At the PBEsol level, random substitution of tungsten by hafnium in W [Im$\bar{3}$m] (12.0 per 100 lattice sites) shows a minimum Hf–Hf nearest-neighbor distance of 2.79 Å, a shortest Hf–W distance of 2.72 Å and a minimum W–W nearest-neighbor distance of 2.63 Å.